First-principles data

Task: estimate the rVV10 result for MnNiPdS₆ (space group #149) (remark: not the ground state; doubtful: it relaxed to a cell whose proportions differ from the given one's by over 8%).
Answer: bulk modulus B 52 GPa

Task: estimate the HSE06 result for BaSWO₆ (space group #143).
Answer: formation energy from the elements -2.07 eV/atom